First-principles data

* Si (Fd-3m), substitutional V on the Si site at the Lomer dislocation core, Burgers vector 1/2⟨110⟩, line along ⟨110⟩, glide plane (001), core structure: 5/7 ring, one defect per 15.4 Å of line: r2SCAN (remark: the crystal between the cell's cores is strongly sheared) nearest-neighbor distance of V at the dislocation core, charge state -1 2.5 angstrom, Löwdin charge on V at the dislocation core in charge state -1 0.81 e, Hirshfeld magnetic moment of V at the dislocation core in charge state -1 2.13 μB, lowest-energy site to core center distance (q = -1) 3.0 angstrom, excess Voronoi volume, in the undecorated dislocation core, of the lowest-energy site for defect charge -1 20.7 %
* Cu (Fm-3m), substitutional V on the Cu site at the 1/2⟨110⟩ edge dislocation, Burgers vector 1/2⟨110⟩, line along ⟨112⟩, glide plane (111), one defect per 8.7 Å of line: PBEsol distance between V and its closest neighboring atom at the core 2.47 angstrom, Loewdin partial charge of the vanadium atom at the dislocation core -0.05 e, Hirshfeld-projected atomic moment of vanadium at the dislocation core 1.47 μB, separation between the most favourable binding site and the centre of the dislocation core 4.3 angstrom, excess Voronoi volume of its most stable site in the clean dislocation core 5.9 %